Calculations on the reaction Ti(CH3NCH2)(N(CH3)2)3* → Ti(N(CH3)2)3* + CH3NCH2* on Si-terminated C54-TiSi2(111) with harmonic transition-state theory on r2SCAN+rVV10//rev-vdW-DF2 (remark: the same calculation in rev-vdW-DF2 missed its lab check on barriers; the surface itself rearranges) yield a log₁₀ of the forward rate constant k$_f$ (s⁻¹) at 200 °C of 1.8, a log₁₀ of the forward rate constant k$_f$ (s⁻¹) at 300 °C of 3.7, a log₁₀ of the forward rate constant k$_f$ (s⁻¹) at 400 °C of 5.1 and a log10 of the reverse rate coefficient in s⁻¹ per surface site at 300 °C, for unit coverages of the reacting species of -1.9.
With harmonic transition-state theory on optB88-vdW//rev-vdW-DF2, we obtain for the dissociation of adsorbed NH$_3$ into adsorbed NH$_2$ and H on Mo(110) (remark: the same calculation in rev-vdW-DF2 missed its lab check on barriers) a log₁₀ of the forward rate constant k$_f$ (s⁻¹) at 200 °C of 5.2, a log₁₀ of the forward rate constant k$_f$ (s⁻¹) at 300 °C of 6.4, a log₁₀ of the forward rate constant k$_f$ (s⁻¹) at 400 °C of 7.3, a log10 of the reverse rate coefficient in s⁻¹ per surface site at 300 °C, for unit coverages of the reacting species of -0.9 and a log10 of the reactive sticking coefficient at 300 °C of -0.2.
Calculations on the reaction Hf(N(CH3)2)2(NH)* + H* → Hf(N(CH3)2)(NH)* + HN(CH3)2* on Hf/N-terminated HfN(100) with harmonic transition-state theory on r2SCAN+rVV10//rev-vdW-DF2 (remark: the same calculation in rev-vdW-DF2 missed its lab check on barriers; the program warned about an electronic state; the saddle is only one stage's, and another may be higher; DFT didn't follow the whole path) yield a log10 of the forward rate constant in s⁻¹ at 200 °C, per site at unit coverages of -16.7, a log10 of the forward rate constant in s⁻¹ at 300 °C, per site at unit coverages of -11.2, a log10 of the forward rate constant in s⁻¹ at 400 °C, per site at unit coverages of -7.3 and a log10 of the reverse rate coefficient in s⁻¹ per surface site at 300 °C, for unit coverages of the reacting species of 0.6.
Calculations on the reaction Ti(N(CH3)2)2Cl2* + H* → Ti(N(CH3)2)Cl2* + HN(CH3)2* on N/Ti-terminated TiN(100) with harmonic transition-state theory on RPBE//rev-vdW-DF2 (remark: the saddle is only one stage's, and another may be higher; DFT didn't follow the whole path) yield a log10 of the forward rate constant in s⁻¹ at 200 °C, per site at unit coverages of 2.4, a log10 of the forward rate constant in s⁻¹ at 300 °C, per site at unit coverages of 4.4, a log10 of the forward rate constant in s⁻¹ at 400 °C, per site at unit coverages of 5.9 and a log10 of the reverse rate coefficient in s⁻¹ per surface site at 300 °C, for unit coverages of the reacting species of 3.9.
Calculations on decomposition of adsorbed CH$_3$OH to adsorbed CH$_3$ and adsorbed OH on Ni/Si-terminated NiSi(111) with harmonic transition-state theory on optB88-vdW//rev-vdW-DF2 (remark: the same calculation in rev-vdW-DF2 missed its lab check on barriers) yield a log₁₀ of the forward rate constant k$_f$ (s⁻¹) at 200 °C of 6.9, a log₁₀ of the forward rate constant k$_f$ (s⁻¹) at 300 °C of 8.2, a log₁₀ of the forward rate constant k$_f$ (s⁻¹) at 400 °C of 9.1, a log10 of the reverse rate coefficient in s⁻¹ per surface site at 300 °C, for unit coverages of the reacting species of -12.9 and a log10 of the reactive sticking coefficient at 300 °C of -1.4.
Calculations on the dissociation of adsorbed SiF into adsorbed F and adsorbed Si on the Si-terminated CoSi$_2$(111) surface with harmonic transition-state theory on rev-vdW-DF2 (remark: this method missed its lab check on barriers; the saddle has no imaginary mode on a rigid slab) yield a log₁₀ of the forward rate constant k$_f$ (s⁻¹) at 200 °C of 3.6, a log₁₀ of the forward rate constant k$_f$ (s⁻¹) at 300 °C of 5.3, a log₁₀ of the forward rate constant k$_f$ (s⁻¹) at 400 °C of 6.4 and a log10 of the reverse rate coefficient in s⁻¹ per surface site at 300 °C, for unit coverages of the reacting species of 7.8.
Calculations on the surface step RuCl2(CO)3* + Si* → RuCl(CO)3* + SiCl* on the (0001) face of ruthenium with harmonic transition-state theory on RPBE//rev-vdW-DF2 (remark: only an estimate, as no saddle converged; further bonds break past the saddle) yield a log10 of the forward rate constant in s⁻¹ at 200 °C, per site at unit coverages of 5.2, a log10 of the forward rate constant in s⁻¹ at 300 °C, per site at unit coverages of 6.4, a log10 of the forward rate constant in s⁻¹ at 400 °C, per site at unit coverages of 7.2 and a log10 of the reverse rate coefficient in s⁻¹ per surface site at 300 °C, for unit coverages of the reacting species of 1.2.
With harmonic transition-state theory on RPBE//rev-vdW-DF2, we obtain for the reaction SiH$_2$Cl$_2$(a) → SiHCl$_2$(a) + H(a) on PtSi(011), Si termination, b < a < c axis convention (remark: the reactant is unbound in this method, so this means little) a log₁₀ of the forward rate constant k$_f$ (s⁻¹) at 200 °C of 9.1, a log₁₀ of the forward rate constant k$_f$ (s⁻¹) at 300 °C of 9.6 and a log₁₀ of the forward rate constant k$_f$ (s⁻¹) at 400 °C of 10.0.
With harmonic transition-state theory on RPBE//rev-vdW-DF2, we obtain for F atom transfer from adsorbed SiH$_3$F to the Si-terminated NbSi$_2$(10-12) surface, leaving SiH$_3$* a log₁₀ of the forward rate constant k$_f$ (s⁻¹) at 200 °C of 6.3, a log₁₀ of the forward rate constant k$_f$ (s⁻¹) at 300 °C of 7.4, a log₁₀ of the forward rate constant k$_f$ (s⁻¹) at 400 °C of 8.2, a log10 of the reverse rate coefficient in s⁻¹ per surface site at 300 °C, for unit coverages of the reacting species of 6.9 and a log10 of the reactive sticking coefficient at 300 °C of -6.6.
Calculations on H transfer to the surface, AlH$_2$(N(CH$_3$)$_2$)* → AlH(N(CH$_3$)$_2$)* + H*, on Al/Ni-terminated NiAl(110) with harmonic transition-state theory on rev-vdW-DF2 (remark: this method missed its lab check on barriers) yield a log₁₀ of the forward rate constant k$_f$ (s⁻¹) at 200 °C of 12.4, a log₁₀ of the forward rate constant k$_f$ (s⁻¹) at 300 °C of 12.6, a log₁₀ of the forward rate constant k$_f$ (s⁻¹) at 400 °C of 12.8, a log10 of the reverse rate coefficient in s⁻¹ per surface site at 300 °C, for unit coverages of the reacting species of 11.7 and a log10 of the reactive sticking coefficient at 300 °C of 0.0.
Calculations on the surface reaction H$_2$O(ads) + O(ads) → 2 OH(ads) on Al/Rh-terminated RhAl(110) with harmonic transition-state theory on rev-vdW-DF2 (remark: this method missed its lab check on barriers) yield a log10 of the forward rate constant in s⁻¹ at 200 °C, per site at unit coverages of 9.6, a log10 of the forward rate constant in s⁻¹ at 300 °C, per site at unit coverages of 10.0, a log10 of the forward rate constant in s⁻¹ at 400 °C, per site at unit coverages of 10.2 and a log10 of the reverse rate coefficient in s⁻¹ per surface site at 300 °C, for unit coverages of the reacting species of 8.1.
With harmonic transition-state theory on rev-vdW-DF2, we obtain for Ir–CH$_2$CHCCH$_2$ bond cleavage in adsorbed Ir(CH$_2$CHCCH$_2$), giving Ir* + CH$_2$CHCCH$_2$*, on Ir(211) (remark: this method missed its lab check on barriers; the saddle is mainly another motion than the bond's breaking) a log₁₀ of the forward rate constant k$_f$ (s⁻¹) at 200 °C of 2.9, a log₁₀ of the forward rate constant k$_f$ (s⁻¹) at 300 °C of 4.7, a log₁₀ of the forward rate constant k$_f$ (s⁻¹) at 400 °C of 6.0 and a log10 of the reverse rate coefficient in s⁻¹ per surface site at 300 °C, for unit coverages of the reacting species of 5.3.
Calculations on Al–ligand bond scission in adsorbed Al(N(CH$_3$)$_2$)3I yielding surface-bound Al(N(CH$_3$)$_2$)2I and N(CH$_3$)$_2$ fragments on Al/Sc-terminated Al$_3$Sc(111) with harmonic transition-state theory on rev-vdW-DF2 (remark: this method missed its lab check on barriers) yield a log₁₀ of the forward rate constant k$_f$ (s⁻¹) at 200 °C of 7.6, a log₁₀ of the forward rate constant k$_f$ (s⁻¹) at 300 °C of 8.6, a log₁₀ of the forward rate constant k$_f$ (s⁻¹) at 400 °C of 9.4 and a log10 of the reverse rate coefficient in s⁻¹ per surface site at 300 °C, for unit coverages of the reacting species of 5.6.
With harmonic transition-state theory on rev-vdW-DF2, we obtain for the reaction chain-C6* → CCCCC* + C* on Si-terminated IrSi(011) (axes b < a < c) (chain-C6: a chain of bare carbon atoms) (remark: this method missed its lab check on barriers) a log₁₀ of the forward rate constant k$_f$ (s⁻¹) at 200 °C of -7.9, a log₁₀ of the forward rate constant k$_f$ (s⁻¹) at 300 °C of -4.3, a log₁₀ of the forward rate constant k$_f$ (s⁻¹) at 400 °C of -1.8 and a log10 of the reverse rate coefficient in s⁻¹ per surface site at 300 °C, for unit coverages of the reacting species of 5.5.
With harmonic transition-state theory on RPBE//rev-vdW-DF2, we obtain for the transfer of the cyclopentadienyl ring from adsorbed CpAl(CH$_3$CH(CH$_2$)CH$_3$)2 to the Al/Ir-terminated IrAl(110) surface to leave adsorbed Al(CH$_3$CH(CH$_2$)CH$_3$)2 a log₁₀ of the forward rate constant k$_f$ (s⁻¹) at 200 °C of 9.9, a log₁₀ of the forward rate constant k$_f$ (s⁻¹) at 300 °C of 10.6, a log₁₀ of the forward rate constant k$_f$ (s⁻¹) at 400 °C of 11.1, a log10 of the reverse rate coefficient in s⁻¹ per surface site at 300 °C, for unit coverages of the reacting species of 7.9 and a log10 of the reactive sticking coefficient at 300 °C of -4.4.
With harmonic transition-state theory on rev-vdW-DF2, we obtain for the reaction CCHCHCO* → CCHCHC* + O* on Rh(111) precovered with 6.0 O per nm² (1.01 nm² cell) (remark: this method missed its lab check on clean surfaces' barriers; the layer rearranges into a higher form than its reference, and a lower one may exist) a log₁₀ of the forward rate constant k$_f$ (s⁻¹) at 200 °C of -9.0, a log₁₀ of the forward rate constant k$_f$ (s⁻¹) at 300 °C of -5.2, a log₁₀ of the forward rate constant k$_f$ (s⁻¹) at 400 °C of -2.5 and a log10 of the reverse rate coefficient in s⁻¹ per surface site at 300 °C, for unit coverages of the reacting species of -0.8.